At the GGA-PBEsol level, Co<sub>6</sub>Ge<sub>6</sub>Ti [No. 191] (-2.4% biaxial strain in the (11-20) plane) shows a calculated E<sub>g</sub> of 0.00 eV.
According to GGA-PBEsol, GeHf<sub>2</sub>O<sub>8</sub>Sn [No. 65] (-1.5% biaxial strain in the (010) plane) has a calculated E<sub>g</sub> of 2.18 eV.